Task: estimate the HSE06 on r2SCAN geometries result for an In atom (bonded to 4 O; 3.17 Å from the defect) at interstitial H (charge -1; as H on metal; nearest metals In at 1.8 Å, Zn at 2.0 Å, Zn at 2.4 Å, Zn at 2.5 Å and In at 3.2 Å) in InGaZnO4 (amorphous, low density, 5.24 g/cm³) (remark: such values missed their lab check, which had only other elements; a learned potential made the glass; usually not the lowest form at this charge).
Answer: ¹¹⁵In NQCC (C_Q) 327 MHz